Within r2SCAN meta-GGA, Al-terminated D513 Ni2Al3(0001) with a flat, clean surface (cut with its top layer 1.44 Å above the next (Al) layer, primitive surface cell) (remark: not checked against measurements) is found to have a probability of electron reflection into another band of 0.16.

Si-terminated C54 TiSi2(010) with a flat, clean surface (cut with its top layer 0.72 Å above the next (Ti) layer, primitive surface cell, with a the shortest axis and c the longest) was studied in r2SCAN meta-GGA (remark: not checked against measurements; the bare face reconstructs in a wider cell), where its probability of electron reflection into another band equals 0.18.

Within r2SCAN meta-GGA, O-covered fcc Cu(111) with one adatom in each (1×1) surface unit cell in an ordered array (primitive surface cell) (remark: not checked against measurements; the layer's order was imposed; the layer has no moiré or disorder to scatter from) is found to have a probability of electron reflection into another band of 0.00.

Al-terminated fluorite AuAl2(111) with a flat, clean surface (cut with its top layer 0.87 Å above the next (Au) layer, primitive surface cell) was studied in r2SCAN meta-GGA (remark: not checked against measurements), where its probability of electron reflection into another band equals 0.53.

clean, flat fcc Rh(322) surface (primitive surface cell) was studied in r2SCAN meta-GGA (remark: not checked against measurements), where its probability of electron reflection into another band equals 0.40.

Within r2SCAN meta-GGA, clean, flat fcc Ir(211) surface (primitive surface cell) (remark: not checked against measurements) is found to have a probability of electron reflection into another band of 0.36.

NiAl(100)-Al (CsCl prototype), flat clean surface (primitive surface cell) was studied in r2SCAN meta-GGA (remark: not checked against measurements), where its probability of electron reflection into another band equals 0.00.